DFT results

an α-In2Se3-type monolayer of In2SeTe2 (Te-In-Se-In-Te from the bottom), uniform polarization reversal at fixed lattice, starting with the fourfold metal below and sixfold above, s is the path length over all atoms
functional: r²SCAN+rVV10
remark: not checked against measurements
electrostatic potential step ΔV at path length s = 0.29 Å (upper minus lower vacuum): -1.13 V
electrostatic potential step ΔV at path length s = 0.58 Å (upper minus lower vacuum): -1.08 V
electrostatic potential step ΔV at path length s = 0.88 Å (upper minus lower vacuum): -1.02 V
electrostatic potential step ΔV at path length s = 1.18 Å (upper minus lower vacuum): -0.91 V
electrostatic potential step ΔV at path length s = 1.48 Å (upper minus lower vacuum): -0.77 V
electrostatic potential step ΔV at path length s = 1.78 Å (upper minus lower vacuum): -0.54 V